[PBE0@PBE] high quartz (SiO2): calculated band gap = 8.20 eV; vs experimental value: SiO2 (phase not stated): band gap 9.0 eV (300 K)
[rev-vdW-DF2] CuGe2ZrO5 [P3m1]: volume = 14.9 Å³ per atom
[GGA-PBE] trigonal Zn2HgO3 [P3m1]: formation energy = -0.97 eV per atom
[GGA-PBEsol] tetragonal AgNaTe [P4/nmm]: electron effective mass = 0.06 electron masses
[GGA-PBEsol] tetragonal NiLa2SiO6 [P4/mmm], at 9 GPa (remark: not the ground state): magnetic moment = 0.05 μB per atom
[LDA] orthorhombic GaTiSb [Fdd2]: density of states within about 0.2 eV of the Fermi level = 0.387 states/eV per atom
[GGA-PBE] orthorhombic GaInSeTe [Amm2]: density = 5.603 g/cm³, mean distance to the nearest neighbour = 2.713 Å, lattice constant a = 6.589 Å, lattice constant b = 11.87 Å, lattice constant c = 11.86 Å
[GGA-PBE] orthorhombic Sn2Fe [Fmmm]: lattice constant a = 5.331 Å, lattice constant b = 9.270 Å, lattice constant c = 9.290 Å, density = 8.487 g/cm³, mean distance to the nearest neighbour = 2.753 Å, shortest distance from Sn to its first shell of neighbours = 2.795 Å
[HSE06] InN, +3% uniaxial strain along [0001]: calculated smallest direct gap = 0.224 eV; vs experimental value: unstrained InN (wurtzite, P63mc): band gap 0.69 eV (298 K)
[PET-OMAD-S (machine-learned potential)] GaAlAsSb [R3m]: bulk modulus = 54 GPa
[r²SCAN] Ge3SSeTe [P3m1]: hole mass (harmonic mean over directions) = 0.368 m_e, shear modulus (Hill average) = 22.50 GPa, Young's modulus (Hill average) = 55.39 GPa, elastic constant C11 = 97.21 GPa, elastic constant C12 = 29.67 GPa
[PET-OMat-S (machine-learned potential)] cubic Ge5C3 [P-43m]: lowest optical phonon at the zone centre (negative if imaginary) = 135.6 cm⁻¹
[r²SCAN] In2Sb2Se3Te3 [Imm2], -3% uniaxial strain along [001], other dimensions held (remark: doubtful): density of states within about 0.2 eV of the Fermi level = 0.355 states/eV per atom
[GGA-PBE] orthorhombic CoNiF2Cl2 [Cmmm]: largest spin moment on one atom = 2.489 μB
[LDA] orthorhombic VTi3Si8 [C222], +2% biaxial strain in the (001) plane: density of states within about 0.4 eV of the Fermi level = 0.360 states/eV per atom
[r2SCAN+rVV10] cubic Ga2CrMn [Fm-3m]: density of states within about 0.2 eV of the Fermi level = 0.420 states/eV per atom, mean Fermi velocity = 4.294 10⁵ m/s, spin polarisation near the Fermi level = -58.48 %, largest spin moment on one atom = 2.480 μB
[rev-vdW-DF2] orthorhombic CuAgAl [Imma], on the lattice of MgAgCu: density of states within about 0.2 eV of the Fermi level = 0.303 states/eV per atom
[GGA-PBEsol] trigonal ordered In0.5Al0.5Sb [P3m1], +1% uniaxial strain along [11-20]: hole mass (harmonic mean over directions) = 0.079 m_e, energy relative to the unstrained cell = 0.646 meV/atom, uniaxial stress, positive in tension = 0.652 GPa
[vdW-DF2] trigonal HfSeS [P3m1]: calculated smallest direct gap = 1.561 eV
[GGA-PBEsol] L1₁-ordered CuPt, -0.5% biaxial strain in the (0001) plane: calculated band gap = 0.00 eV
[GGA-PBE] magnetite (Fe3O4) [Fd-3m], -2.4% uniaxial strain along [111] (remark: not the ground state; doubtful: the cells may be in different spin or electronic states, so their differences needn't come from the stated change): density of states within about 0.4 eV of the Fermi level = 0.915 states/eV per atom, spin polarisation near the Fermi level = -45.42 %, largest spin moment on one atom = 3.834 μB, energy relative to the unstrained cell = -21.06 meV/atom, uniaxial stress, positive in tension = -2.439 GPa; vs experimental value: unstrained Fe3O4 (Fd-3m): ordered moment 4 μB (powder, for Fe, 298 K, A (tetrahedral) site, room temperature uncertain)
[PBEsol+D3] In3GaTeSe3 [Pm] (remark: doubtful: it includes the strain energy of another functional's geometry): formation energy = -0.43 eV per atom
[SevenNet-l3i5 (machine-learned potential)] FeCoNi2 [C2/m]: formation energy = -0.05 eV per atom
[revPBE] La2PtAlSi2 [Imm2]: density of states within about 0.2 eV of the Fermi level = 0.632 states/eV per atom